Simulation summary

r²SCAN run on Re solute at the Σ9(221)[11̄0] STGB in bcc Mo, substituted for the most compressed Mo atom, one solute atom per 0.89 nm² of grain boundary (remark: this method missed its lab check) finished: segregation energy relative to a substitutional site in bulk Mo (negative = favorable segregation) = -0.51 eV